Relaxed structures from a DFT study of interstitial Cl at the Frank partial of vacancy type in Si (Fd-3m)

They can include metastable forms and reference structures, such as a clean host or a free molecule. Learned potentials proposed many of the starting structures, and made any amorphous part.

The defect in the dipole's cell (ClSi616, charge -1), relaxed in r2SCAN:
617
Lattice="21.269 -20.057 -2.2998 19.0102 20.057 1.6686 0 0 15.3992" pbc="T T T"
Si 31.864 -7.03 -0.568
Si 34.039 -6.029 -0.584
Si 34.066 -3.637 -0.596
Si 29.593 -3.168 -0.595
Si 36.304 -2.776 -0.607
Si 36.43 -0.389 -0.595
Si 29.718 -10.604 -0.454
Si 23.009 -13.39 -0.357
Si 23.04 -11.04 -0.365
Si 25.266 -10.178 -0.398
Si 25.303 -7.822 -0.401
Si 20.748 -7.299 -0.361
Si 27.487 -6.822 -0.441
Si 20.736 -4.991 -0.36
Si 27.525 -4.45 -0.426
Si 22.941 -4.222 -0.372
Si 18.584 -1.133 -0.375
Si 18.475 -17.266 -0.31
Si 20.738 -16.518 -0.33
Si 20.757 -14.17 -0.33
Si 16.2 -13.307 -0.287
Si 16.21 -10.947 -0.285
Si 18.493 -10.335 -0.325
Si 18.506 -8.017 -0.336
Si 14.021 -6.874 -0.289
Si 14.035 -4.541 -0.329
Si 16.341 -4.166 -0.348
Si 22.76 -1.941 -0.308
Si 11.762 -9.704 -0.182
Si 11.731 -7.319 -0.156
Si 24.872 -1.121 -0.241
Si 24.853 1.147 -0.156
Si 7.357 -6.055 -0.078
Si 7.391 -3.64 -0.039
Si 9.659 -2.888 -0.045
Si 2.825 -0.388 0.048
Si 0.582 0.392 0.028
Si 27.136 1.378 -0.015
Si 7.309 0.433 0.133
Si 9.544 -0.35 0.242
Si 30.749 0.399 1.109
Si 32.998 -0.41 1.226
Si 30.764 -3.896 1.322
Si 32.93 -2.846 1.319
Si 13.166 -1.362 1.271
Si 39.753 -0.381 1.334
Si 37.529 0.409 1.331
Si 30.729 -6.316 1.366
Si 15.442 -1.132 1.425
Si 30.638 2.942 1.427
Si 32.911 3.68 1.399
Si 32.935 6.095 1.429
Si 26.375 -13.268 1.537
Si 26.409 -10.895 1.521
Si 28.582 -9.89 1.479
Si 28.632 -7.506 1.47
Si 24.14 -7.149 1.53
Si 24.135 -4.821 1.542
Si 26.327 -3.873 1.515
Si 15.418 1.133 1.52
Si 28.545 7.392 1.526
Si 28.518 9.768 1.54
Si 21.879 -17.289 1.591
Si 24.131 -16.495 1.577
Si 17.332 -14.114 1.628
Si 24.151 -14.134 1.565
Si 19.609 -13.418 1.597
Si 19.635 -11.08 1.595
Si 21.89 -10.319 1.564
Si 15.114 -10.088 1.647
Si 21.909 -7.986 1.559
Si 15.11 -7.745 1.63
Si 17.401 -7.239 1.591
Si 17.418 -4.941 1.577
Si 19.638 -4.227 1.567
Si 12.962 -3.65 1.594
Si 19.602 -1.921 1.553
Si 21.746 -1.154 1.609
Si 17.525 1.956 1.587
Si 26.248 4.567 1.644
Si 26.263 6.903 1.616
Si 21.78 8.037 1.649
Si 21.796 10.355 1.649
Si 24.078 10.973 1.617
Si 24.094 13.335 1.628
Si 12.839 -10.637 1.724
Si 26.079 -1.584 1.686
Si 21.696 1.148 1.658
Si 23.841 1.91 1.746
Si 17.346 4.236 1.67
Si 23.943 4.183 1.653
Si 12.76 4.435 1.734
Si 19.549 5.008 1.659
Si 12.787 6.813 1.748
Si 19.538 7.315 1.67
Si 14.977 7.821 1.71
Si 15.012 10.182 1.713
Si 17.242 11.049 1.685
Si 17.278 13.402 1.684
Si 19.535 14.185 1.665
Si 19.569 16.535 1.674
Si 21.841 17.285 1.666
Si 8.411 -6.991 1.835
Si 10.657 -6.367 1.793
Si 10.659 -3.95 1.839
Si 10.55 10.62 1.758
Si 3.979 -3.56 1.916
Si 6.247 -2.809 1.904
Si 3.997 2.79 1.949
Si 10.685 3.149 1.929
Si 6.227 3.65 1.936
Si 6.242 6.041 1.908
Si 8.41 7.051 1.873
Si 6.196 -0.397 2.033
Si 27.691 0.133 1.977
Si 3.96 0.399 1.986
Si 10.557 0.683 2.224
Si 29.721 -0.664 2.926
Si 12.598 -0.113 3.141
Si 34.064 -3.637 3.244
Si 29.6 -3.139 3.227
Si 36.295 -2.777 3.237
Si 36.344 -0.385 3.211
Si 34.11 0.42 3.175
Si 31.872 -7.051 3.285
Si 34.039 -6.032 3.263
Si 34.053 2.833 3.3
Si 36.321 3.58 3.282
Si 29.72 -10.608 3.397
Si 25.305 -7.813 3.447
Si 27.494 -6.808 3.405
Si 27.527 -4.429 3.414
Si 16.437 -1.898 3.368
Si 14.214 1.592 3.443
Si 29.622 3.998 3.37
Si 29.623 6.415 3.411
Si 31.871 7.033 3.367
Si 18.455 -17.27 3.529
Si 20.725 -16.522 3.515
Si 20.751 -14.172 3.517
Si 23.006 -13.389 3.492
Si 23.04 -11.038 3.484
Si 18.487 -10.34 3.524
Si 25.268 -10.172 3.451
Si 18.502 -8.022 3.513
Si 20.743 -7.303 3.487
Si 20.73 -4.996 3.488
Si 14.032 -4.545 3.52
Si 16.338 -4.168 3.501
Si 22.933 -4.226 3.473
Si 22.746 -1.946 3.536
Si 18.578 -1.133 3.463
Si 18.526 1.168 3.515
Si 25.169 7.771 3.544
Si 25.169 10.115 3.536
Si 27.439 10.684 3.478
Si 16.191 -13.316 3.559
Si 16.204 -10.954 3.563
Si 14.018 -6.879 3.559
Si 24.854 -1.125 3.597
Si 20.667 1.936 3.567
Si 27.317 3.675 3.57
Si 13.961 3.878 3.633
Si 20.641 4.243 3.581
Si 16.152 4.829 3.608
Si 22.859 4.962 3.575
Si 16.145 7.157 3.627
Si 22.88 7.26 3.572
Si 18.376 7.998 3.602
Si 18.395 10.331 3.605
Si 13.871 10.902 3.644
Si 20.652 11.095 3.581
Si 13.909 13.277 3.636
Si 20.681 13.434 3.586
Si 16.137 14.142 3.616
Si 22.959 14.134 3.562
Si 16.17 16.504 3.615
Si 18.427 17.3 3.606
Si 11.759 -9.712 3.665
Si 11.729 -7.325 3.692
Si 24.823 1.141 3.692
Si 11.65 7.51 3.684
Si 11.693 9.899 3.676
Si 7.356 -6.054 3.776
Si 7.391 -3.639 3.813
Si 9.659 -2.887 3.806
Si 27.099 1.381 3.836
Si 9.538 3.893 3.848
Si 9.553 6.321 3.796
Si 2.839 -0.39 3.909
Si 0.603 0.392 3.895
Si 7.363 2.866 3.864
Si 7.308 0.433 3.983
Si 9.543 -0.35 4.092
Si 30.761 0.382 4.847
Si 30.758 -3.898 5.148
Si 13.173 -1.363 5.123
Si 32.987 -0.419 5.06
Si 30.727 -6.322 5.206
Si 32.925 -2.853 5.162
Si 39.714 -0.38 5.169
Si 37.47 0.403 5.151
Si 30.629 2.916 5.23
Si 32.898 3.664 5.235
Si 28.581 -9.892 5.327
Si 28.63 -7.507 5.317
Si 15.451 -1.132 5.277
Si 32.927 6.082 5.273
Si 21.868 -17.29 5.438
Si 24.123 -16.497 5.425
Si 24.147 -14.136 5.413
Si 19.603 -13.422 5.446
Si 26.373 -13.27 5.385
Si 19.631 -11.083 5.443
Si 26.407 -10.896 5.37
Si 21.886 -10.322 5.413
Si 21.905 -7.99 5.407
Si 17.397 -7.243 5.44
Si 24.135 -7.153 5.378
Si 17.414 -4.945 5.426
Si 24.126 -4.825 5.388
Si 19.632 -4.231 5.415
Si 26.316 -3.879 5.356
Si 12.964 -3.652 5.444
Si 19.58 -1.924 5.396
Si 21.718 -1.155 5.444
Si 15.421 1.134 5.373
Si 17.53 1.955 5.443
Si 28.546 7.365 5.354
Si 28.519 9.749 5.381
Si 17.325 -14.119 5.475
Si 15.11 -10.094 5.495
Si 15.106 -7.749 5.478
Si 26.045 -1.594 5.529
Si 21.665 1.146 5.501
Si 17.347 4.234 5.524
Si 23.935 4.186 5.498
Si 26.24 4.569 5.488
Si 19.551 5.006 5.515
Si 26.259 6.903 5.462
Si 19.539 7.313 5.524
Si 21.781 8.034 5.505
Si 21.795 10.354 5.502
Si 17.244 11.046 5.536
Si 24.078 10.972 5.472
Si 24.094 13.335 5.481
Si 17.281 13.398 5.537
Si 19.537 14.183 5.517
Si 19.571 16.532 5.528
Si 21.843 17.284 5.518
Si 12.836 -10.645 5.571
Si 10.657 -6.37 5.642
Si 23.801 1.916 5.579
Si 12.761 4.433 5.583
Si 12.788 6.812 5.596
Si 14.978 7.819 5.56
Si 15.013 10.179 5.563
Si 10.557 10.605 5.612
Si 8.413 -7.001 5.683
Si 10.66 -3.952 5.688
Si 8.413 7.048 5.724
Si 3.979 -3.56 5.768
Si 6.248 -2.808 5.756
Si 27.653 0.118 5.797
Si 3.967 0.4 5.844
Si 4 2.79 5.801
Si 10.686 3.147 5.778
Si 6.23 3.65 5.787
Si 6.243 6.04 5.759
Si 6.2 -0.397 5.888
Si 10.558 0.682 6.073
Si 29.704 -0.705 6.62
Si 12.599 -0.114 6.99
Si 34.093 0.412 7.022
Si 31.874 -7.059 7.125
Si 34.038 -6.035 7.111
Si 34.058 -3.642 7.09
Si 29.585 -3.166 7.052
Si 36.29 -2.778 7.086
Si 36.329 -0.386 7.061
Si 34.044 2.827 7.142
Si 36.312 3.576 7.126
Si 29.719 -10.61 7.245
Si 16.446 -1.897 7.223
Si 29.615 3.989 7.191
Si 29.618 6.405 7.249
Si 31.866 7.024 7.211
Si 23.004 -13.392 7.34
Si 23.037 -11.041 7.332
Si 25.265 -10.177 7.299
Si 25.3 -7.82 7.294
Si 20.738 -7.307 7.336
Si 27.487 -6.819 7.252
Si 20.723 -5.001 7.336
Si 27.514 -4.444 7.253
Si 22.924 -4.232 7.319
Si 18.589 -1.135 7.322
Si 14.213 1.593 7.294
Si 27.444 10.668 7.325
Si 18.446 -17.267 7.378
Si 20.719 -16.522 7.364
Si 20.749 -14.173 7.365
Si 16.187 -13.32 7.408
Si 16.201 -10.957 7.412
Si 18.485 -10.343 7.373
Si 18.498 -8.025 7.362
Si 14.019 -6.879 7.409
Si 14.034 -4.545 7.37
Si 16.34 -4.167 7.351
Si 22.698 -1.956 7.374
Si 24.792 -1.128 7.416
Si 18.532 1.166 7.373
Si 20.677 1.932 7.431
Si 27.311 3.677 7.409
Si 20.649 4.239 7.436
Si 22.871 4.953 7.435
Si 22.886 7.252 7.427
Si 25.177 7.762 7.399
Si 25.172 10.108 7.389
Si 20.651 11.095 7.433
Si 20.681 13.434 7.438
Si 22.959 14.134 7.415
Si 11.761 -9.714 7.514
Si 11.729 -7.327 7.541
Si 24.775 1.14 7.516
Si 13.959 3.88 7.484
Si 16.15 4.829 7.46
Si 16.144 7.158 7.479
Si 11.654 7.502 7.535
Si 18.375 7.998 7.455
Si 11.699 9.888 7.528
Si 18.394 10.331 7.458
Si 13.872 10.9 7.493
Si 13.91 13.276 7.484
Si 16.136 14.144 7.464
Si 16.164 16.507 7.461
Si 18.421 17.3 7.454
Si 7.358 -6.057 7.623
Si 27.044 1.387 7.627
Si 9.556 6.318 7.647
Si 7.393 -3.641 7.662
Si 9.661 -2.888 7.655
Si 0.573 0.391 7.735
Si 7.365 2.866 7.715
Si 9.541 3.891 7.698
Si 2.82 -0.388 7.753
Si 7.313 0.433 7.835
Si 9.547 -0.351 7.943
Si 30.742 0.335 8.502
Si 32.957 -0.435 8.908
Si 30.728 -6.343 9.045
Si 30.758 -3.929 8.975
Si 32.918 -2.865 9.013
Si 13.172 -1.364 8.972
Si 39.701 -0.378 9.022
Si 37.452 0.406 9.005
Si 30.619 2.909 9.046
Si 15.449 -1.133 9.127
Si 32.889 3.66 9.074
Si 32.92 6.08 9.12
Si 26.371 -13.272 9.235
Si 26.404 -10.9 9.219
Si 28.579 -9.898 9.176
Si 28.625 -7.516 9.163
Si 24.13 -7.159 9.226
Si 24.117 -4.832 9.234
Si 26.302 -3.888 9.193
Si 15.42 1.133 9.224
Si 28.559 7.346 9.21
Si 28.524 9.736 9.233
Si 21.868 -17.289 9.284
Si 24.123 -16.497 9.273
Si 17.329 -14.111 9.325
Si 24.146 -14.137 9.262
Si 19.606 -13.42 9.295
Si 19.632 -11.082 9.292
Si 21.887 -10.324 9.262
Si 15.114 -10.09 9.345
Si 21.902 -7.992 9.256
Si 15.109 -7.746 9.328
Si 17.4 -7.24 9.291
Si 17.418 -4.942 9.277
Si 19.638 -4.229 9.268
Si 12.964 -3.652 9.293
Si 19.598 -1.922 9.259
Si 21.743 -1.158 9.318
Si 17.529 1.954 9.295
Si 26.271 6.887 9.319
Si 24.08 10.971 9.32
Si 24.095 13.334 9.33
Si 12.839 -10.641 9.421
Si 25.939 -1.618 9.357
Si 21.69 1.144 9.365
Si 17.347 4.234 9.374
Si 23.957 4.173 9.358
Si 12.76 4.434 9.436
Si 26.269 4.548 9.355
Si 19.551 5.005 9.364
Si 19.54 7.312 9.374
Si 14.976 7.822 9.412
Si 21.782 8.034 9.354
Si 15.01 10.183 9.416
Si 21.797 10.353 9.352
Si 17.241 11.05 9.387
Si 17.276 13.402 9.388
Si 19.533 14.186 9.367
Si 19.566 16.536 9.376
Si 21.838 17.285 9.367
Si 8.414 -7 9.531
Si 10.658 -6.37 9.492
Si 10.661 -3.952 9.538
Si 23.836 1.901 9.453
Si 12.787 6.813 9.451
Si 10.558 10.6 9.457
Si 3.979 -3.56 9.615
Si 6.247 -2.809 9.603
Si 27.51 0.102 9.557
Si 3.996 2.79 9.648
Si 10.686 3.148 9.63
Si 6.228 3.65 9.635
Si 6.242 6.04 9.608
Si 8.413 7.047 9.572
Si 6.196 -0.397 9.732
Si 3.961 0.399 9.685
Si 10.56 0.682 9.924
Si 29.499 -0.996 9.988
Si 12.599 -0.115 10.84
Si 29.552 -3.261 10.887
Si 36.285 -2.768 10.938
Si 36.296 -0.375 10.917
Si 34.048 0.442 10.885
Si 31.863 -7.035 10.988
Si 34.03 -6.021 10.969
Si 34.054 -3.624 10.952
Si 34.031 2.854 10.998
Si 36.309 3.583 10.979
Si 29.717 -10.605 11.098
Si 25.292 -7.828 11.145
Si 27.478 -6.84 11.1
Si 27.477 -4.475 11.102
Si 16.444 -1.897 11.073
Si 14.212 1.592 11.145
Si 29.668 3.95 11.095
Si 29.634 6.384 11.117
Si 31.875 7.028 11.064
Si 18.452 -17.266 11.228
Si 20.723 -16.521 11.212
Si 20.75 -14.173 11.215
Si 23.004 -13.393 11.191
Si 23.035 -11.043 11.183
Si 18.501 -10.326 11.224
Si 25.262 -10.183 11.15
Si 18.509 -8.011 11.213
Si 20.749 -7.298 11.188
Si 20.735 -4.993 11.19
Si 14.035 -4.544 11.22
Si 16.341 -4.167 11.202
Si 22.938 -4.229 11.178
Si 18.586 -1.134 11.174
Si 18.535 1.166 11.224
Si 25.179 7.762 11.245
Si 25.174 10.108 11.236
Si 27.446 10.67 11.17
Si 16.224 -13.281 11.263
Si 16.222 -10.929 11.264
Si 14.02 -6.878 11.259
Si 22.733 -1.953 11.255
Si 24.839 -1.141 11.333
Si 20.68 1.933 11.282
Si 27.355 3.632 11.276
Si 13.96 3.879 11.335
Si 20.649 4.239 11.283
Si 16.15 4.829 11.309
Si 22.872 4.953 11.278
Si 16.144 7.158 11.328
Si 22.888 7.252 11.274
Si 18.375 7.998 11.303
Si 18.394 10.332 11.306
Si 13.868 10.907 11.347
Si 20.651 11.095 11.281
Si 13.903 13.285 11.34
Si 20.681 13.435 11.286
Si 16.131 14.149 11.316
Si 22.959 14.134 11.262
Si 16.159 16.512 11.313
Si 18.416 17.303 11.304
Si 11.763 -9.711 11.364
Si 11.731 -7.324 11.392
Cl 30.294 0.604 11.358
Si 24.846 1.126 11.39
Si 11.65 7.51 11.389
Si 11.692 9.899 11.384
Si 7.358 -6.056 11.471
Si 7.392 -3.64 11.51
Si 9.66 -2.888 11.504
Si 27.133 1.325 11.519
Si 9.538 3.894 11.548
Si 9.553 6.321 11.498
Si 2.825 -0.389 11.598
Si 0.582 0.392 11.577
Si 7.363 2.867 11.564
Si 7.309 0.433 11.682
Si 9.544 -0.351 11.791
Si 13.171 -1.364 12.822
Si 37.471 0.408 12.844
Si 30.718 -6.286 12.907
Si 30.748 -3.847 12.865
Si 32.932 -2.831 12.887
Si 33.152 -0.405 12.902
Si 39.713 -0.377 12.859
Si 28.579 -9.886 13.028
Si 28.629 -7.5 13.019
Si 15.448 -1.133 12.977
Si 32.984 3.75 12.973
Si 32.966 6.143 12.981
Si 21.871 -17.289 13.135
Si 24.125 -16.496 13.123
Si 24.148 -14.136 13.113
Si 19.617 -13.413 13.149
Si 26.372 -13.269 13.085
Si 19.639 -11.075 13.145
Si 26.407 -10.896 13.071
Si 21.893 -10.318 13.114
Si 21.91 -7.986 13.109
Si 17.405 -7.235 13.141
Si 24.14 -7.153 13.082
Si 17.422 -4.939 13.128
Si 24.135 -4.825 13.094
Si 19.641 -4.226 13.118
Si 26.329 -3.885 13.071
Si 12.964 -3.652 13.143
Si 19.595 -1.92 13.11
Si 15.42 1.133 13.074
Si 17.528 1.955 13.144
Si 30.725 3.116 13.126
Si 28.556 7.361 13.056
Si 28.524 9.746 13.079
Si 17.343 -14.103 13.181
Si 15.122 -10.079 13.198
Si 15.114 -7.737 13.18
Si 26.086 -1.597 13.244
Si 21.737 -1.154 13.172
Si 21.704 1.147 13.21
Si 17.348 4.234 13.222
Si 23.954 4.178 13.201
Si 26.264 4.548 13.186
Si 19.552 5.006 13.211
Si 26.272 6.888 13.162
Si 19.54 7.313 13.222
Si 21.782 8.034 13.201
Si 21.797 10.353 13.199
Si 24.08 10.972 13.168
Si 17.241 11.05 13.235
Si 24.095 13.335 13.178
Si 17.277 13.402 13.235
Si 19.534 14.186 13.215
Si 19.567 16.536 13.224
Si 21.839 17.285 13.215
Si 12.847 -10.623 13.276
Si 10.658 -6.369 13.341
Si 23.853 1.906 13.297
Si 12.758 4.435 13.284
Si 12.786 6.814 13.3
Si 14.975 7.822 13.26
Si 15.011 10.183 13.264
Si 10.549 10.616 13.314
Si 8.413 -6.997 13.38
Si 10.66 -3.951 13.388
Si 31.111 0.645 13.37
Si 8.41 7.05 13.424
Si 3.979 -3.559 13.464
Si 6.247 -2.808 13.452
Si 27.713 0.108 13.523
Si 3.961 0.399 13.534
Si 3.996 2.79 13.497
Si 10.684 3.148 13.479
Si 6.226 3.649 13.485
Si 6.24 6.04 13.458
Si 6.197 -0.396 13.582
Si 10.555 0.682 13.772
Si 29.689 -0.702 14.595
Si 12.595 -0.114 14.688
Si 34.239 0.434 14.81
Si 36.347 3.592 14.843
Si 16.442 -1.896 14.923
Si 34.091 2.854 14.874
Si 31.884 7.053 14.924
Si 14.208 1.593 14.992
Si 29.624 4.088 15.004
Si 29.625 6.473 14.989
Si 27.443 10.674 15.02
Si 18.539 1.168 15.069
Si 20.685 1.935 15.125
Si 27.328 3.679 15.123
Si 20.648 4.241 15.131
Si 22.87 4.955 15.125
Si 22.886 7.254 15.122
Si 25.177 7.762 15.091
Si 25.173 10.109 15.084
Si 20.651 11.096 15.129
Si 20.681 13.435 15.134
Si 22.959 14.135 15.111
Si 13.959 3.879 15.183
Si 16.149 4.83 15.156
Si 16.144 7.159 15.176
Si 11.649 7.51 15.236
Si 18.374 7.999 15.151
Si 11.692 9.899 15.23
Si 18.394 10.332 15.154
Si 13.868 10.905 15.194
Si 13.906 13.282 15.186
Si 16.133 14.148 15.163
Si 16.163 16.512 15.159
Si 18.42 17.303 15.152
Si 9.553 6.32 15.347
Si 7.362 2.866 15.413
Si 9.537 3.893 15.398
